Relaxed structures from a DFT study of one impact of a neutral 25 eV Ar atom on 4H-SiC(0001), with one H on each top Si atom; incident along the normal, aimed at a point 0.1 Å from the highest Si atom, on a line that passes 0.10 Å from H 1.5 Å above the top and 0.10 Å from Si at the top

They can include metastable forms, forms that only their symmetry keeps from distorting, and reference structures, such as a clean host or a free molecule. Many lattices were held, and may come from another functional. Learned potentials proposed many of the starting structures, and made any amorphous part.

A slab after an impact (48 C, 23 H and 48 Si atoms, net moment 1 μB), relaxed in r2SCAN with the first 36 atoms held:
119
Lattice="10.6518 0 0 -5.3259 9.2248 0 0 0 24.8" pbc="T T F"
H 0 0 2
H 5.326 0 2
H 2.663 1.537 2
H 7.989 1.537 2
H 0 3.075 2
H 5.326 3.075 2
H -2.663 4.612 2
H 2.663 4.612 2
H 0 6.15 2
H 5.326 6.15 2
H -2.663 7.687 2
H 2.663 7.687 2
C 0 0 3.098
C 5.326 0 3.098
C 2.663 1.537 3.098
C 7.989 1.537 3.098
C 0 3.075 3.098
C 5.326 3.075 3.098
C -2.663 4.612 3.098
C 2.663 4.612 3.098
C 0 6.15 3.098
C 5.326 6.15 3.098
C -2.663 7.687 3.098
C 2.663 7.687 3.098
Si 3.551 0 3.729
Si 8.877 0 3.729
Si 0.888 1.537 3.729
Si 6.213 1.537 3.729
Si -1.775 3.075 3.729
Si 3.551 3.075 3.729
Si 0.888 4.612 3.729
Si 6.213 4.612 3.729
Si -1.775 6.15 3.729
Si 3.551 6.15 3.729
Si -4.438 7.687 3.729
Si 0.888 7.687 3.729
C 8.877 0.001 5.619
C 0.887 1.537 5.62
C 6.213 1.537 5.62
C -1.775 3.073 5.62
C 3.552 3.074 5.62
C 0.888 4.612 5.62
C 6.213 4.612 5.62
C -1.774 6.15 5.62
C 3.551 6.15 5.62
C -4.438 7.689 5.62
C 0.888 7.685 5.619
C -1.775 9.223 5.62
Si -0.001 0.002 6.248
Si 2.662 1.537 6.245
Si 7.988 1.537 6.246
Si 0 3.075 6.247
Si 5.326 3.075 6.247
Si -2.663 4.613 6.245
Si 2.664 4.612 6.246
Si 0 6.149 6.248
Si 5.326 6.151 6.246
Si -2.664 7.687 6.247
Si 2.662 7.689 6.245
Si -0.001 9.223 6.246
C -0.001 0.001 8.134
C 5.324 0.001 8.132
C 2.662 1.537 8.131
C 7.988 1.538 8.133
C 0 3.076 8.133
C 5.325 3.074 8.134
C 2.663 4.614 8.133
C 7.988 4.612 8.131
C 0 6.15 8.134
C 5.326 6.15 8.132
C -2.663 7.687 8.133
C 2.662 7.688 8.131
Si 1.774 0.001 8.766
Si 7.098 0.001 8.765
Si -0.889 1.539 8.767
Si 4.436 1.538 8.768
Si 1.776 3.076 8.766
Si 7.1 3.075 8.767
Si -0.889 4.614 8.766
Si 4.438 4.613 8.766
Si -3.552 6.15 8.765
Si 1.775 6.152 8.768
Si -0.888 7.688 8.768
Si 4.436 7.688 8.766
C 1.774 0 10.661
C 7.101 0.002 10.66
C -0.888 1.539 10.663
C 4.436 1.538 10.664
C 1.775 3.075 10.661
C 7.096 3.071 10.666
C -0.881 4.614 10.665
C 4.437 4.614 10.664
C -3.556 6.159 10.665
C 1.777 6.152 10.663
C -0.888 7.689 10.664
C 4.438 7.691 10.662
Si 0.001 0.001 11.278
Si 5.327 0.002 11.275
Si 2.661 1.537 11.275
Si 7.99 1.536 11.279
Si 0.002 3.074 11.279
Si 5.321 3.074 11.28
Si -2.664 4.614 11.263
Si 2.662 4.612 11.275
Si 0.003 6.152 11.278
Si 5.321 6.152 11.279
Si -2.662 7.691 11.28
Si 2.663 7.69 11.275
H 0 0.001 12.769
H 5.325 0.001 12.767
H 2.662 1.538 12.766
H 7.989 1.536 12.769
H 0.003 3.073 12.77
H 5.319 3.07 12.771
H 2.659 4.613 12.766
H 0.005 6.155 12.769
H 5.32 6.154 12.77
H -2.663 7.692 12.771
H 2.662 7.689 12.765
